EuIBr (Pnma) by r2SCAN+rVV10 -> band centre from the valence band top (filled shells, Br 4p) -4.53 eV
monoclinic Cs3Ba2NpSe6 (C2/m, #12) by r2SCAN+rVV10 -> band centre from the valence band top (filled shells, Np 5f) -0.91 eV, electrons per atom (filled shells, Se 4p) 5.0, band centre from the valence band top (filled shells, Se 4p) -1.25 eV
trigonal KInCl3 (P-3, #147) by r2SCAN+rVV10 -> band centre from the valence band top (filled shells, Cl 3p) -1.86 eV
KGaBr4 (R3c) by r2SCAN+rVV10 -> band centre from the valence band top (filled shells, Br 4p) -1.16 eV